Calculated properties

When a two-dimensional structure of S₅SeZr₃ is calculated with PBEsol, the ionization potential is 6.20 eV. We ran PBE on a neutral V_Zr center (site 2 of 2) in GeO₈SiZr₂ [I-4, tetragonal] (24-atom supercell, elemental reference states) (remark: doubtful: it includes the strain energy of another functional's geometry) and found that its formation energy is 16.64 eV. When BaCaGa₄P₄ (11-20) [P-3m1, trigonal] (slab thickness = 3.9 Å) is calculated with r2SCAN, the electron affinity is 2.55 eV. We ran LDA on a two-dimensional structure of SSb₄SeTe₄ [Cm, monoclinic] (1-layer) (remark: doubtful: it includes the strain energy of another functional's geometry) and found that its formation energy is -0.08 eV per atom. When GaInLi₂O₄ [P-3m1, trigonal] is calculated with PBE+D3, the hole mass (harmonic mean over directions) is 1.416 m_e. When a neutral Ti vacancy (next to 8 Si and 4 Ti) in NbTi3Si4 [Pmmm] (32-atom cell) is calculated with PBEsol, the density of states within about 0.4 eV of the Fermi level is 0.614 states/eV per atom. We ran LDA on a neutral V_Ge center (site 2 of 9) in Ge₉Sn [Cm, monoclinic] (30-atom simulation cell) and found that its density of states within about 0.4 eV of the Fermi level is 0.217 states/eV per atom. When KNi₂S₂ (101) [I4/mmm, tetragonal] (slab thickness = 11.0 Å) is calculated with r2SCAN (remark: doubtful), the work function is 4.24 eV.